Calculated properties

Within r²SCAN, Hf0.5Zr0.5O2:N,F in the polar Pca21 orthorhombic phase, 3.12% N and 3.12% F anion-site substitution (unstressed, one Hf16Zr16O60N2F2 SQS, +P to −P along the lowest unconstrained path located, 32 f.u. switched) (remark: not checked against measurements) is found to have a ferroelectric switching energy barrier of 62.2 meV per formula unit.